At the r2SCAN level, tetragonal Ba2Zn3As2O2 (103) (space group No. 139) (a half layer of ZnO termination above BaZn, from the bulk band edges) shows an electron affinity of 2.74 eV.